First-principles data

crystal & symmetry & system & method & remark & result \\
\hline
trigonal PtTl$_2$F$_6$ & #164 & - & DFT (r2SCAN) & - & reflectivity at 589 nm 12.41 %; refractive index at 589 nm 2.087; optical extinction coefficient at a wavelength of 589 nm 0.000; refractive index at 193 nm 2.345 \\
rhombohedral MgIn$_2$SiSe$_6$ & #148 & - & hybrid DFT (HSE06) & - & theoretical smallest direct gap 0.973 eV \\
monoclinic TaNb$_3$AsP$_3$ & #8 & at a pressure of 5 GPa & PET-OMat-S (machine-learned potential) & - & atomic volume 16.1 Å³/atom \\
tetragonal Al$_2$SSe$_2$ & #109 & uniaxial strain ε = -3.6% along [110] & MGGAC & - & effective mass of electrons 0.46 mₑ \\
Ga6AlP6As & R3m & - & SevenNet-0+D3(BJ) (machine-learned potential) & without LO-TO splitting & top zone-centre optical mode 392 cm^-1 \\
orthorhombic MoPt$_2$ & #71 & +2% (010) biaxial strain, out-of-plane dimension fixed & DFT (PBEsol) & - & average DOS within approximately ±0.2 eV of the Fermi level 0.627 states/eV per atom; mean Fermi velocity ⟨v$_F$⟩ 5.148 10⁵ m/s; energy relative to the unstrained structure 23.48 meV per atom; avg. in-plane stress (+ = tension) 11.93 GPa \\
triclinic Li$_2$TlGaSe$_2$Te$_2$ & #1 & - & DFT (r2SCAN) & doubtful: so small a gap may close between the k-points & theoretical bandgap 0.07 eV \\
monoclinic Co$_3$CuNi$_4$ & #8 & biaxial ε$_∥$ = +3%, (001) plane & DFT (r2SCAN) & - & atomic volume 11.2 Å³/atom \\
trigonal Ga$_3$B$_3$As$_4$Sb$_2$ & #156 & - & MACE-MPA-0 (machine-learned potential) & - & ΔE$_f$ 0.15 eV per atom \\
rhombohedral Ca$_2$CoRh$_3$ & #166 & - & DFT (PBEsol) & - & theoretical bandgap 0.00 eV \\
monoclinic HfZrW$_2$Se$_2$Te$_6$ & #6 & - & rev-vdW-DF2 & - & average DOS within approximately ±0.4 eV of the Fermi level 0.626 states/eV per atom \\
rhombohedral Sb$_3$Te$_4$ & #166 & - & LDA (VWN) & - & average DOS within approximately ±0.2 eV of the Fermi level 0.517 states/eV per atom \\
MgCdCu4P4 & C2/m & - & DFT (r2SCAN) & - & mass density 5.329 g/cm^3; mean distance to the closest neighbouring atom 2.394 Å; lattice parameter a 14.70 Å; b-axis lattice constant 3.773 Å; lattice parameter c 6.425 Å; ∠(a, c) of the conventional cell 115.8 degrees \\
orthorhombic Au$_2$ZnGeSe$_4$ & #31 & - & DFT (r2SCAN) & - & effective mass of electrons 0.35 mₑ \\
monoclinic Y$_3$ScGeBiS$_2$ & #6 & - & PET-OMat-S (machine-learned potential) & - & lowest zone-center optical phonon frequency (negative if imaginary) 77.50 cm^-1 \\
cubic Ca$_2$NiO$_4$ & #227 & lattice parameters set to Sr$_2$NiO$_4$ values & DFT (r2SCAN) & - & largest local spin magnetic moment μ$_{spin}$ 1.992 μB \\